First-principles data

Formula & Space group & Functional & Remark & Compression modulus [GPa] \\
\hline
Al2As3BiGa2 & Fmm2 & PET-MAD-S 1.6 (machine-learned potential) & - & 60 \\
AsI6Li2Tl & R-3 & MACE-MPA-0 (machine-learned potential) & - & 11 \\
AsLaMn & P4/nmm & HSE06+D3(BJ) & doubtful & 78 \\
CaCdH2O2F2 & Pm & SevenNet-0 (machine-learned potential) & - & 64 \\